DFT results

| Crystal | Symmetry | Theory | Bulk elastic modulus [GPa] |
|---|---|---|---|
| Rh₂WO₆ | P4₂/mnm | r²SCAN | 256 |
| KYbP2O7 | P21/c | r²SCAN | 38 |
| Y₃SiS₂ | Immm | r²SCAN | 84 |
| MgCu₄Ag | F4̄3m | r²SCAN | 119 |
| Sr3TaAs3O | Pnma | r²SCAN+rVV10 | 50 |
| Y₃Ir₂Ge₃ | Cmcm | r²SCAN | 115 |
| CaCuCrS₃ | P2₁/m | r²SCAN | 71 |
| Fe₃V(PO₄)₄ | Pm | r²SCAN+U | 62 |